Q: What does r2SCAN on HSE06 geometries give for the complex formed by nitrogen incorporated on the oxygen sublattice and nitrogen incorporated on the oxygen sublattice in monoclinic InGaZnO₄ (space group P2/m, #10) (Ga and Zn ordered in rows, charge +1, spin 1/2, on the O site with 2 Ga and 2 Zn at a mean 1.99 Å and the O site with 2 Ga and 2 Zn at a mean 1.99 Å, about C2h symmetry, nucleus: Zn with 4 O at 1.97 to 2.25 Å and 1 N at 2.29 Å, 2.29 Å from the atom with the most spin, mean of 4 alike)?
A: The zinc-67 nuclear quadrupole coupling constant (NQCC) is 17.3 MHz and the N↑ − N↓ in the atom's Voronoi cell is 0.025 electrons.

Task: estimate the DD-PBE0 on HSE06 geometries result for the complex formed by magnesium incorporated on the aluminum sublattice and zinc incorporated on the aluminum sublattice in corundum (Al₂O₃) (charge 0, spin 1, about C1 symmetry, nucleus: Zn with 6 O at 1.92 to 2.24 Å, part of the defect, 2.24 Å from the atom with the most spin) (remark: the sign means little, as η is near 1).
Answer: zinc-67 nuclear quadrupole coupling constant (NQCC) -18.1 MHz

Q: What does r2SCAN on HSE06 geometries give for the complex formed by zinc incorporated on the indium sublattice and zinc incorporated on the indium sublattice in bixbyite In₂O₃ (space group Ia3̄, #206) (charge -1, spin 1/2, on the In site with 6 O at a mean 2.18 Å and the In site with 6 O at a mean 2.19 Å, about C1 symmetry, nucleus: Zn with 6 O at 2.07 to 2.25 Å, part of the defect, 2.07 Å from the atom with the most spin) (remark: this charge is never the stable one; the sign means little, as η is near 1)?
A: The zinc-67 nuclear quadrupole coupling constant (NQCC) is 6.22 MHz.

Q: What does DD-PBE0 on HSE06 geometries give for the complex formed by sodium incorporated on the zinc sublattice and sodium incorporated on the zinc sublattice in ZnO (charge -1, spin 1/2, about Cs symmetry, nucleus: Zn with 4 O at 1.92 to 1.99 Å, 3.08 Å from the atom with the most spin)?
A: The zinc-67 nuclear quadrupole coupling constant (NQCC) is -8.99 MHz and the N↑ − N↓ in the atom's Voronoi cell is -0.002 electrons.

Q: What does DD-PBE0 on HSE06 geometries give for the complex formed by boron incorporated on the gallium sublattice and zinc incorporated on the gallium sublattice in GaN (charge 0, spin 1/2, about C1 symmetry, nucleus: Zn with 4 N at 2.01 to 2.14 Å, part of the defect, 3.83 Å from the atom with the most spin)?
A: The zinc-67 nuclear quadrupole coupling constant (NQCC) is 12.3 MHz and the N↑ − N↓ in the atom's Voronoi cell is 0.000 electrons.

Task: estimate the PBEsol on HSE06 geometries result for Zn on Sn's site in rutile SnO2 (space group P42/mnm) (charge +1, spin 3/2, about Cs symmetry, nucleus: Zn with 3 O at 1.94 to 1.95 Å, part of the defect, 2.36 Å from the atom with the most spin) (remark: a lower, rearranged state exists; not a gapped ground state in this method).
Answer: zinc-67 nuclear quadrupole coupling constant (NQCC) 18.1 MHz and N↑ − N↓ in the atom's Voronoi cell 0.055 electrons

Task: estimate the DD-PBE0 on HSE06 geometries result for zinc incorporated on the zirconium sublattice in monoclinic ZrO₂ (space group P2₁/c, #14) (charge -1, spin 1/2, about C1 symmetry, nucleus: Zn with 3 O at 2.00 to 2.05 Å, part of the defect, 2.6 Å from the atom with the most spin) (remark: this charge is never the stable one).
Answer: zinc-67 nuclear quadrupole coupling constant (NQCC) 22.6 MHz and N↑ − N↓ in the atom's Voronoi cell 0.005 electrons

Task: estimate the r2SCAN on HSE06 geometries result for the complex formed by beryllium incorporated on the aluminum sublattice and zinc incorporated on the aluminum sublattice in AlN (charge -1, spin 1/2, about Cs symmetry, nucleus: Zn with 4 N at 1.96 to 2.24 Å, part of the defect, 2.24 Å from the atom with the most spin).
Answer: zinc-67 nuclear quadrupole coupling constant (NQCC) 49.9 MHz and N↑ − N↓ in the atom's Voronoi cell 0.054 electrons

Q: What does r2SCAN on HSE06 geometries give for Ti on Ga's site next to Zn on Ga's site in beta-Ga2O3 (space group C2/m) (charge +1, spin 1/2, on the Ga site with 4 O at a mean 1.84 Å and the Ga site with 6 O at a mean 2.00 Å, about C1 symmetry, nucleus: Zn with 4 O at 1.90 to 1.99 Å, part of the defect, 1.99 Å from the atom with the most spin)?
A: The zinc-67 nuclear quadrupole coupling constant (NQCC) is 20.2 MHz and the N↑ − N↓ in the atom's Voronoi cell is 0.009 electrons.